{"formula": "FeNiO6Sr2", "sg": "#225", "case": "neutral O monovacancy, supercell of 40 atoms", "xc": "PBEsol", "remark": "doubtful", "near-Fermi-level density of states (DOS, window half-width ≈ 0.4 eV) [states/eV per atom]": 0.482, "spin polarisation of the electronic states near the Fermi level [%]": -19.05, "total magnetic moment per cell [μ_B]": 15.75}
{"formula": "Hf5Co2Au", "sg": "I4/mcm", "case": "Ga substituting for Au, 1 in 4", "xc": "PBEsol", "near-Fermi-level density of states (DOS, window half-width ≈ 0.4 eV) [states/eV per atom]": 1.043}
{"formula": "Fe5Pt6Ni", "sg": "Cmmm", "case": "neutral Fe vacancy (site 1 of 3), 36-atom cell", "xc": "HSE06", "near-Fermi-level density of states (DOS, window half-width ≈ 0.4 eV) [states/eV per atom]": 0.291, "spin polarisation of the electronic states near the Fermi level [%]": -30.53, "total magnetic moment per cell [μ_B]": 58.49, "maximum local spin moment [μ_B]": 3.709}
{"formula": "C7Hf2Nb2Ta3", "sg": "#107", "case": "substitutional N impurity at the C site (site 6 of 7), x_N = 2.86%", "xc": "r2SCAN", "near-Fermi-level density of states (DOS, window half-width ≈ 0.4 eV) [states/eV per atom]": 0.288}
{"formula": "HfTi6SiC4", "sg": "P-6m2", "xc": "r2SCAN", "near-Fermi-level density of states (DOS, window half-width ≈ 0.4 eV) [states/eV per atom]": 0.432}
{"formula": "AsScSeY", "sg": "#160", "case": "neutral Y monovacancy, supercell of 52 atoms", "xc": "LDA", "near-Fermi-level density of states (DOS, window half-width ≈ 0.4 eV) [states/eV per atom]": 0.419}
{"formula": "Heusler MgPd2Sb", "xc": "PBEsol", "near-Fermi-level density of states (DOS, window half-width ≈ 0.4 eV) [states/eV per atom]": 0.321}
{"formula": "AlCN2Ti4", "sg": "#194", "case": "substitutional P impurity at the N site, x_P = 8.33%", "xc": "r2SCAN", "near-Fermi-level density of states (DOS, window half-width ≈ 0.4 eV) [states/eV per atom]": 0.389}
{"formula": "L12 MnNi3", "sg": "#221", "case": "substitutional Ga impurity at the Ni site, substituted fraction x = 1/24", "xc": "r2SCAN+rVV10", "near-Fermi-level density of states (DOS, window half-width ≈ 0.4 eV) [states/eV per atom]": 0.618, "spin polarisation of the electronic states near the Fermi level [%]": -26.02, "maximum local spin moment [μ_B]": 3.611}
{"formula": "Co2HfSi2", "sg": "#139", "case": "substitutional Cu impurity at the Si site, substituted fraction x = 1/10", "xc": "AM05", "near-Fermi-level density of states (DOS, window half-width ≈ 0.4 eV) [states/eV per atom]": 0.597}
{"formula": "Au3InBi2", "sg": "C2/m", "case": "Mg substituting for In, 1 in 6", "xc": "optB88-vdW", "remark": "doubtful", "near-Fermi-level density of states (DOS, window half-width ≈ 0.4 eV) [states/eV per atom]": 0.333}
{"formula": "CsTe5UZr", "sg": "#51", "xc": "PBEsol", "near-Fermi-level density of states (DOS, window half-width ≈ 0.4 eV) [states/eV per atom]": 0.904, "spin polarisation of the electronic states near the Fermi level [%]": 68.79, "maximum local spin moment [μ_B]": 1.813}